| Crystal | Symmetry | Functional | Remark | Highest Γ-point phonon frequency [1/cm] |
|---|---|---|---|---|
| francium rubidium silver antimonide FrRb2Ag3Sb2 | R-3m | PET-MAD-S 1.6 (machine-learned potential) | without LO-TO splitting | 194 |